Calculated properties

compound	space group	theory	result
HfNF	R$\bar{3}$m	HSE06 hybrid DFT	calculated minimum direct band gap 3.64 eV
GdPt2B2C	I4/mmm	r2SCAN meta-GGA	ΔH$_f$ -0.69 eV/atom